With PBEsol, we obtain for neutral interstitial W in NbWIrO₉ (P3) (relative to the pure elements, supercell of 36 atoms) a defect formation energy of -6.5 eV.
Calculations on V3Mo (Cmcm) with HSE06 yield a density of states within about 0.2 eV of the Fermi energy of 1.008 states/eV per atom.
Calculations on SnReS3Se (C2/m) with rev-vdW-DF2 yield a mean atomic volume of 21 Å3/atom.
Calculations on CsCl-type neptunium arsenide (Pm3̄m) with PBEsol+SOC yield a net magnetization of 1.8 μB/atom.